Computed values

BN (F-43m), B recoil, primary knock-on atom with 4 bonds to N, initial velocity along [-1 1 0.2], 43° from head-on with a bonded neighbor, aimed 0.3 Å wide of the B atom 2.5 Å ahead, 184-atom system at 0 K by r2SCAN molecular dynamics -> maximum kinetic energy of any atom other than the PKA at a recoil energy of 29.7 eV 3.9 eV, maximum kinetic energy of any atom other than the PKA at a recoil energy of 32.6 eV 4.7 eV, maximum kinetic energy of any atom other than the PKA at a recoil energy of 35.7 eV 5.8 eV, maximum kinetic energy of any atom other than the PKA at a recoil energy of 42.8 eV 8.2 eV, maximum kinetic energy of any atom other than the PKA at a recoil energy of 51.4 eV 11.4 eV, maximum kinetic energy of any atom other than the PKA at a recoil energy of 61.6 eV 15.4 eV
SiC (P6_3mc), C recoil, 4H stacking, 192-atom box at 0 K, recoil from one of the crystallographically distinct sites, bound to 4 silicon atoms, knock-on direction tilted about 3° from [0001] and 68° from aiming at a bonded neighbour, with the Si atom 3.1 Å ahead lying 0.2 Å off the recoil line by r2SCAN molecular dynamics -> maximum kinetic energy of any atom other than the PKA at a recoil energy of 97.2 eV 55.8 eV, maximum kinetic energy of any atom other than the PKA at a recoil energy of 106 eV 61.1 eV
HfO2, recoiling O atom, monoclinic baddeleyite structure, axes a < b < c, β = 99°, bonded to 4 Hf, 192-atom cell at 0 K, kicked about 3° off the line of one of its bonds, away from that neighbour, 43° from pointing at a bonded neighbour, 129° from the c axis, on a line that passes 0.9 Å from the O atom 3.7 Å ahead by r2SCAN molecular dynamics -> maximum kinetic energy of any atom other than the PKA at a recoil energy of 11.9 eV 2.3 eV, maximum kinetic energy of any atom other than the PKA at a recoil energy of 14.3 eV 2.6 eV, maximum kinetic energy of any atom other than the PKA at a recoil energy of 17.2 eV 2.5 eV, maximum kinetic energy of any atom other than the PKA at a recoil energy of 20.6 eV 1.8 eV, maximum kinetic energy of any atom other than the PKA at a recoil energy of 24.8 eV 2.1 eV, maximum kinetic energy of any atom other than the PKA at a recoil energy of 29.7 eV 2.2 eV
InGaZnO4, O recoil, layered, Ga/Zn-ordered structure, axes b < a < c, bonded to 2 Ga and 2 Zn, 182-atom cell at 0 K, kicked about 3° off the line of one of its bonds, towards that neighbour, 3° from pointing at a bonded neighbour, 82° from the c axis, on a line that passes 0.1 Å from the Ga atom 1.9 Å ahead by r2SCAN molecular dynamics -> maximum kinetic energy of any atom other than the PKA at a recoil energy of 11.9 eV 5.3 eV, maximum kinetic energy of any atom other than the PKA at a recoil energy of 14.3 eV 6.5 eV, maximum kinetic energy of any atom other than the PKA at a recoil energy of 17.2 eV 8.0 eV, maximum kinetic energy of any atom other than the PKA at a recoil energy of 20.6 eV 9.8 eV, maximum kinetic energy of any atom other than the PKA at a recoil energy of 24.8 eV 12.1 eV, maximum kinetic energy of any atom other than the PKA at a recoil energy of 29.7 eV 14.8 eV
InGaAs2, recoiling In atom, CuAu-ordered zinc blende structure, bonded to 4 As, 144-atom cell at 0 K, kicked about 3° off [001], 50° from pointing at a bonded neighbour, on a line that passes 2.0 Å from the As atom 1.7 Å ahead by r2SCAN molecular dynamics -> maximum kinetic energy of any atom other than the PKA at a recoil energy of 6.91 eV 0.9 eV, maximum kinetic energy of any atom other than the PKA at a recoil energy of 8.29 eV 1.1 eV, maximum kinetic energy of any atom other than the PKA at a recoil energy of 9.95 eV 1.2 eV, maximum kinetic energy of any atom other than the PKA at a recoil energy of 11.9 eV 1.3 eV, maximum kinetic energy of any atom other than the PKA at a recoil energy of 14.3 eV 1.3 eV, maximum kinetic energy of any atom other than the PKA at a recoil energy of 17.2 eV 2.2 eV
SiO2, recoiling Si atom, α-quartz structure, bonded to 4 O, 180-atom cell at 0 K, kicked along [-0.06 -0.94 1 0.29], 48° from pointing at a bonded neighbour, on a line that passes 1.2 Å from the O atom 1.1 Å ahead by r2SCAN molecular dynamics -> maximum kinetic energy of any atom other than the PKA at a recoil energy of 35.7 eV 2.7 eV
AlSb (F-43m), Sb recoil, primary knock-on atom with 4 bonds to Al, directed along [0.17 -1 0.01], 48° from head-on with a bonded neighbor, aimed 1.8 Å wide of the Al atom 4.8 Å ahead, 144-atom system at 0 K by r2SCAN molecular dynamics -> maximum kinetic energy of any atom other than the PKA at a recoil energy of 6.91 eV 1.0 eV, maximum kinetic energy of any atom other than the PKA at a recoil energy of 8.29 eV 0.9 eV, maximum kinetic energy of any atom other than the PKA at a recoil energy of 9.95 eV 0.8 eV, maximum kinetic energy of any atom other than the PKA at a recoil energy of 11.9 eV 1.0 eV, maximum kinetic energy of any atom other than the PKA at a recoil energy of 13.1 eV 1.2 eV, maximum kinetic energy of any atom other than the PKA at a recoil energy of 14.3 eV 1.1 eV
InP (F-43m), In recoil, 4-fold coordinated by P, 144 atoms in the cell, 0 K, knock-on direction ≈3° from [-1-1-1] and 68° from an outward bond vector, P atom 4.4 Å ahead and 2.2 Å off that line by r2SCAN molecular dynamics (remark: may be off, as a trajectory didn't conserve energy well) -> maximum kinetic energy of any atom other than the PKA at a recoil energy of 9.95 eV 0.7 eV, maximum kinetic energy of any atom other than the PKA at a recoil energy of 10.9 eV 0.6 eV